First-principles data

Q: What does PBEsol give for GeTiO4 (space group No. 149) (biaxial ε∥ = -1%, (0001) plane)?
A: The strain-induced change in total energy is 0.605 meV/atom and the half-trace of the in-plane stress tensor (compression negative) is -0.208 GPa.

Q: What does PBE+D3(BJ) give for W3ReS6Se2 (space group No. 156)?
A: The ρ_calc is 8.457 g cm⁻³, the average nearest-neighbor distance is 2.425 Å, the a-axis lattice constant is 3.164 Å, the c-axis lattice parameter is 24.64 Å and the average W-site bond length (6 nearest neighbors) is 2.428 Å.

Q: What does r2SCAN give for HfSnSi2O8 (space group No. 119) (remark: doubtful: it includes the strain energy of another functional's geometry)?
A: The ΔEf is -2.93 eV/atom.

Q: What does PBEsol give for BaCaZr2O6 (space group Pmm2) (remark: doubtful)?
A: The orientationally averaged effective hole mass (harmonic average) is 1.808 m₀.

Q: What does PET-MAD-S 1.6 (machine-learned potential) give for Pb3Sn2S2Se3 (space group No. 166) (remark: without LO-TO splitting)?
A: The ω_max(Γ) is 222 cm-1.

Q: What does MACE-MPA-0 (machine-learned potential) give for Sn2Ge5Si5 (space group No. 6) (remark: without LO-TO splitting)?
A: The ω_max(Γ) is 379 cm-1.

Q: What does PBEsol give for YSc2AlN4 (space group No. 8) (biaxial ε∥ = -0.75%, (100) plane)?
A: The atomic volume is 11.3 Å³ per atom.

Q: What does HSE06 give for ScGaO3 (space group P63/mmc) (+2.4% biaxial strain in the (11-20) plane)?
A: The calculated energy band gap is 4.48 eV.

Task: estimate the PBEsol result for Ti3V3GaGe (space group R3).
Answer: ρ_calc 6.369 g cm⁻³, average nearest-neighbor distance 2.488 Å, a-axis lattice constant 6.848 Å, c-axis lattice parameter 8.451 Å and average Ti-site bond length (14 nearest neighbors) 2.829 Å

Q: What does PBEsol give for In2GaAlS6 (space group No. 8) (+3% (010) biaxial strain, out-of-plane dimension fixed)?
A: The average nearest-neighbor distance is 2.410 Å, the shortest center-to-vertex distance in the In coordination polyhedron is 2.491 Å and the largest In–ligand distance in the first coordination shell is 2.945 Å.

Task: estimate the PBE result for Pt5Ni3Ge2Si6 (space group No. 6) (uniaxial strain ∥ [100]: +2.4%, transverse dimensions constant).
Answer: calculated energy band gap 0.00 eV

Task: estimate the MACE-MPA-0 (machine-learned potential) result for Ge2O3 (space group No. 14).
Answer: bulk modulus 97 GPa

Q: What does PBE give for HfZr3CN3 (space group No. 38) (uniaxial strain ε = -3.6% along [001])?
A: The density of states within about 0.2 eV of the Fermi energy is 0.268 states/eV per atom, the strain-induced change in total energy is 28.47 meV/atom and the uniaxial stress (tension positive) is -21.95 GPa.

Q: What does LAK give for TaP (space group No. 189)?
A: The density of states within about 0.2 eV of the Fermi energy is 0.306 states/eV per atom.

Q: What does vdW-DF-cx give for MnFeCo (space group No. 107) (remark: doubtful)?
A: The net magnetic moment μ is 0.28 μB per atom.

Q: What does r2SCAN give for SrPbPBr (space group No. 25)?
A: The atomic volume is 41.9 Å³ per atom.

Task: estimate the PBE0@PBE result for Cd3ZnSSe3 (space group Pm) (+0.8% biaxial strain in the (001) plane).
Answer: calculated energy band gap 2.17 eV

Q: What does PBEsol give for CdZn2O3 (space group No. 186) (uniaxial strain ε = +0.8% along [0001]) (remark: without LO-TO splitting)?
A: The ω_max(Γ) is 558 cm-1.

Q: What does r2SCAN give for Al2NP (space group No. 156) (biaxial ε∥ = +1%, (0001) plane) (remark: doubtful: the gap is so narrow that the bands may be crossed or inverted)?
A: The calculated energy band gap is 0.04 eV.

Task: estimate the PET-OMat-S (machine-learned potential) result for Mg4As2Se (space group P4/mmm) (remark: without LO-TO splitting).
Answer: ω_max(Γ) 282 cm-1

Task: estimate the vdW-DF-cx result for K2ReF4Cl2 (space group P4/mmm) (remark: doubtful: it includes the strain energy of another functional's geometry).
Answer: ΔEf -1.69 eV/atom

Task: estimate the PBE result for La2Ni3Zn3Si3 (space group No. 189).
Answer: atomic volume 17.5 Å³ per atom

Task: estimate the PBEsol result for SnGe (space group No. 119) (uniaxial strain ε = +2.4% along [110]).
Answer: density of states within about 0.2 eV of the Fermi energy 0.441 states/eV per atom, average Fermi velocity 12.55 10⁵ m/s and uniaxial stress (tension positive) 2.406 GPa

Q: What does PBE give for βII-Li3VO4?
A: The ΔEf is -2.41 eV/atom.

Task: estimate the PBE result for cubic ZrN.
Answer: bulk modulus 250 GPa
As measured, it has a bulk modulus of 248 GPa.

Task: estimate the GLLB-SC result for Pb6SeS5 (space group C2/m) (+0.75% biaxial strain in the (010) plane).
Answer: average electron effective mass 0.20 m₀

Q: What does PBEsol give for AlTa (space group No. 156)?
A: The atomic volume is 17.1 Å³ per atom.

Task: estimate the r2SCAN+rVV10 result for ZrSnSSe3 (space group P3m1) (+1.2% biaxial strain in the (0001) plane).
Answer: average electron effective mass 0.44 m₀

Q: What does LDA give for CoPtNi2Si4 (space group Pm) (remark: doubtful: it includes the strain energy of another functional's geometry)?
A: The ΔEf is -0.63 eV/atom.

Q: What does rev-vdW-DF2 give for WGeSiO6 (space group No. 3) (biaxial ε∥ = -0.8%, (010) plane)?
A: The largest Si–ligand distance in the first coordination shell is 1.678 Å and the out-of-plane strain normal to (010) is 0.979 %.

Task: estimate the PBEsol result for Ti2Ru4RhAl3 (space group No. 99) (biaxial ε∥ = -2.25%, (110) plane) (remark: doubtful).
Answer: strain-induced change in total energy 20.22 meV/atom

Q: What does MACE-MPA-0 (machine-learned potential) give for Hf4ZrC4P (space group R3m)?
A: The ΔEf is -1.05 eV/atom.